Computed values

trigonal Al2 Cd1 Hf1 O6 in P-3m1 ((0001) biaxial strain, ε = -1.5%) was studied in DFT-LDA, where its computed lowest direct band-gap energy E_dir equals 1.583 eV. cubic Al1 Sb1 in F-43m was studied in WC, where its computed lowest direct band-gap energy E_dir equals 1.464 eV. Measurements on it find a smallest direct gap of 2.27 eV (300 K). Within DFT (r2SCAN), Ga3AsSb2 in I-4m2 (-2.4% uniaxial strain along [001]) is found to have a computed lowest direct band-gap energy E_dir of 0.280 eV. rhombohedral Al2 La1 S6 Y1 in R32 ((0001) biaxial strain, ε = -2.4%) was studied in HSE06@PBE, where its computed lowest direct band-gap energy E_dir equals 2.399 eV.